DFT results

r2SCAN+rVV10 predicts that diantimony tritelluride [P3̄m1] has an energy separation ΔE to the next valence band of 1.05 eV.
r²SCAN gives Ca2MgAl2Si3O12 [P-1] an energy separation ΔE to the next valence band of 0.01 eV.